{"formula": "Pb2HgS2Se", "sg": "P3m1", "xc": "PET-MAD-S 1.6 (machine-learned potential)", "V/N [Å³ per atom]": 25.7}
{"formula": "Cs2Co2Ga2O7", "sg": "C2/m", "xc": "PBE+U", "V/N [Å³ per atom]": 23.4}
{"formula": "InAlPAs", "sg": "Pmm2", "xc": "DFT (PBE)", "V/N [Å³ per atom]": 24.8}
{"formula": "CsPbCl2Br perovskite", "sg": "P4/mmm", "case": "-3% uniaxial strain along [100]", "xc": "SevenNet-l3i5 (machine-learned potential)", "V/N [Å³ per atom]": 38.8}